Compound  System  Functional  Result
[Co(NH2OH)3(H2O)3]²⁺(aq)  octahedral, quartet, ligand bound by 1 O on N and 2 amine N, protonated at O on N ×2 and amine N; ligand, in any protonation state: hydroxylamine  B3LYP-D4/C-PCM with no outer waters  O-H bond distance (most positive H) 0.971 Å; zero-point vibrational energy 536.0 kJ mol⁻¹; coordination number of Co 6
[As(H2SiO4)(OH)2]⁻(aq)  trigonal pyramidal, singlet, ligand bound by 1 O, protonated at O ×2; ligand, in any protonation state: silicate  B3LYP-D4/C-PCM with no outer waters  O-H bond distance (most positive H) 0.968 Å; zero-point vibrational energy 164.5 kJ mol⁻¹; coordination number of As 3
[WF5(H2O)]⁻(aq)  octahedral, triplet  B3LYP-D4/C-PCM with no outer waters  O-H bond distance (most positive H) 0.973 Å; zero-point vibrational energy 88.8 kJ mol⁻¹; coordination number of W 6
aqueous [Sr(C6H4O2)(OH)(H2O)6]⁻  distorted capped square antiprismatic, singlet, ligand bound by 2 phenolic O; ligand, in any protonation state: catecholate  B3LYP-D4/C-PCM with no outer waters  O-H bond distance (most positive H) 0.970 Å; zero-point vibrational energy 628.6 kJ mol⁻¹; coordination number of Sr 9